Simulation summary

tetragonal AlGaSb$_{2}$ (space group P-4m2) / PET-OMat-S (machine-learned potential) / formation energy from the elements -0.14 eV per atom
tetragonal TaTiCo$_{4}$Al$_{2}$ (space group P4/mmm), 1:1 superlattice / GGA-PBE / calculated band gap 0.00 eV